Calculated properties

Compound  Symmetry  Case  Functional  Result  expt.
Ni2YZr  Amm2, no. 38  -  PBEsol  calculated density 7.03 g/cm3; energy relative to competing phases 46 meV/atom; N(E_F) 0.77 per eV per atom  -
B2Hf2O7  Pnma, no. 62  -  r2SCAN  calculated density 7.64 g/cm3; energy relative to competing phases 11 meV/atom; cohesion energy 7.33 eV atom⁻¹  -
BaHf4Lu2S12  P1, no. 1  no spin  r2SCAN+rVV10  calculated density 5.49 g/cm3; cohesion energy 5.98 eV atom⁻¹  -
As2PaY  P4/nmm, no. 129  -  r2SCAN  calculated density 8.00 g/cm3; energy relative to competing phases 14 meV/atom; cohesion energy 5.56 eV atom⁻¹; N(E_F) 0.63 per eV per atom  -
Cr3Lu2O12  Pbcn, no. 60  -  r2SCAN  calculated density 3.84 g/cm3; energy relative to competing phases -87 meV/atom; cohesion energy 5.59 eV atom⁻¹  -
Hf3BN  R-3m  -  r2SCAN  calculated density 12.80 g/cm3; energy relative to competing phases 43 meV/atom; cohesion energy 7.18 eV atom⁻¹; N(E_F) 0.64 per eV per atom  -
ordered In6.5Ga1.5Sb11  P3m1, no. 156  -  r2SCAN+rVV10  calculated density 5.81 g/cm3; energy relative to competing phases 38 meV/atom; cohesion energy 2.89 eV atom⁻¹; N(E_F) 0.06 per eV per atom  -
B1 LaSb  -  -  r2SCAN+D4  calculated density 6.18 g/cm3; N(E_F) 0.063 per eV per atom  -
Bi7LaS16  Cm, no. 8  no spin  vdW-DF-cx  calculated density 6.18 g/cm3  -
S11W3  P2_1/m, no. 11  -  r2SCAN+rVV10  calculated density 4.40 g/cm3; energy relative to competing phases 278 meV/atom; cohesion energy 4.53 eV atom⁻¹  -
Sb4Sc5Si  Cmcm, no. 63  -  r2SCAN  calculated density 5.12 g/cm3; energy relative to competing phases 56 meV/atom; cohesion energy 4.50 eV atom⁻¹; N(E_F) 0.26 per eV per atom  -
ZrTiO4  C2/c  -  r2SCAN+U  calculated density 5.28 g/cm3  ZrTiO4 (orthorhombic, Pbcn): density 5.06 g/cm³
TiTaW3Cd  P4/nmm  -  r2SCAN  calculated density 14.44 g/cm3; energy relative to competing phases 32 meV/atom; cohesion energy 6.33 eV atom⁻¹; N(E_F) 0.50 per eV per atom  -
Ca6Cu6BiP5  P-62m  -  r2SCANh  calculated density 4.67 g/cm3; energy relative to competing phases 29 meV/atom  -
BaCuSe3Y  Cmcm, no. 63  -  r2SCAN  calculated density 5.62 g/cm3; energy relative to competing phases -60 meV/atom; cohesion energy 4.79 eV atom⁻¹  -
RbCl·H2O  Pmm2, no. 25  -  r2SCAN+rVV10  calculated density 2.30 g/cm3; energy relative to competing phases 34 meV/atom; cohesion energy 3.45 eV atom⁻¹  -
GdO3Si  P2_1/c, no. 14  -  r2SCAN  calculated density 4.99 g/cm3; energy relative to competing phases 188 meV/atom; cohesion energy 6.56 eV atom⁻¹  -
HoPSe4  P-1, no. 2  -  r2SCAN+rVV10  calculated density 5.31 g/cm3; energy relative to competing phases -28 meV/atom  -
OPbTi2  Cmcm, no. 63  -  r2SCAN  calculated density 7.75 g/cm3; cohesion energy 5.05 eV atom⁻¹; N(E_F) 0.467 per eV per atom  -
CuGe2P3  Cc, no. 9  -  r2SCAN  calculated density 4.37 g/cm3; energy relative to competing phases -37 meV/atom; cohesion energy 3.78 eV atom⁻¹  CuGe2P3 (phase not stated): density 4.318 g/cm³
Mg2CdF6  P42/mnm  -  PBEsol  calculated density 4.12 g/cm3  -
MnCo2Ir5  Amm2  -  r2SCAN  calculated density 17.61 g/cm3; energy relative to competing phases 79 meV/atom; cohesion energy 6.09 eV atom⁻¹; N(E_F) 0.74 per eV per atom  -
BaSrMg2Ta2N6  P2/c  -  r2SCAN  calculated density 7.00 g/cm3; energy relative to competing phases 3 meV/atom; cohesion energy 5.64 eV atom⁻¹  -
NdCoOsSi2  I-4m2  -  r2SCAN  calculated density 9.08 g/cm3; energy relative to competing phases -5 meV/atom; N(E_F) 0.40 per eV per atom  -
Al4Fe4MnNi  R3m, no. 160  -  r2SCAN  calculated density 6.00 g/cm3; cohesion energy 4.35 eV atom⁻¹; N(E_F) 0.609 per eV per atom  -
F5Sn2Tl  P3, no. 143  -  r2SCAN  calculated density 5.65 g/cm3; energy relative to competing phases 4 meV/atom; cohesion energy 3.92 eV atom⁻¹  -
Be2V2O7  P-1  -  r2SCAN+rVV10  calculated density 3.67 g/cm3; cohesion energy 6.04 eV atom⁻¹  -
KScSe2  R-3m, no. 166  -  r2SCAN  calculated density 3.85 g/cm3; energy relative to competing phases -131 meV/atom; cohesion energy 4.37 eV atom⁻¹  -
CuO6Y3  P-1, no. 2  -  r2SCAN  calculated density 5.50 g/cm3; energy relative to competing phases 20 meV/atom; cohesion energy 6.40 eV atom⁻¹  -
La2SeS2  Pnma  -  r2SCAN  calculated density 5.33 g/cm3; energy relative to competing phases -9 meV/atom; cohesion energy 5.73 eV atom⁻¹  -
HgRh2S4  P-3m1, no. 164  -  r2SCAN  calculated density 6.08 g/cm3; energy relative to competing phases 101 meV/atom; cohesion energy 3.75 eV atom⁻¹  -
CaGe3Y3  R3c, no. 161  -  r2SCAN  calculated density 4.96 g/cm3; energy relative to competing phases 54 meV/atom; cohesion energy 4.62 eV atom⁻¹; N(E_F) 0.57 per eV per atom  -